Zr5C3As2 (space group R-3m)
functional: r2SCAN
ρ(300 K) for 8 nm × 8 nm wire (r2SCAN, SOC-corrected where applicable): 36.0 μΩ cm
r2SCAN Drude scattering time τ of electrons at 300 K, including any SOC correction: 8.7 fs
r2SCAN Ziman electron-phonon resistivity at 77 K, SOC-corrected where applicable: 3.32 μΩ cm
Drude plasma frequency from r2SCAN, SOC-corrected where applicable: 4.00 eV
d ln ρe-ph/dT at T = 300 K (r2SCAN, SOC-corrected where applicable): 0.423 % per K
ρ_max/ρ_min over directions (r2SCAN, SOC-corrected where applicable): 5.96